When the W$_{i}$ defect in baddeleyite-type HfO$_{2}$ (charge -3, spin 1/2, about C1 symmetry, nucleus: Hf with 7 O at 2.05 to 2.24 Å, 4.4 Å from the atom with the most spin) is calculated with DFT-HSE06 (remark: hardly checked against measurements for such a metal; this charge is never the stable one; the isotropic part lacks core polarization), the ¹⁷⁷Hf principal hyperfine coupling constant (smallest in magnitude) is 11.1 MHz, the principal component of A(¹⁷⁷Hf) with the second-largest magnitude is 11.4 MHz and the largest-magnitude principal value of the ¹⁷⁷Hf hyperfine tensor is 13.4 MHz.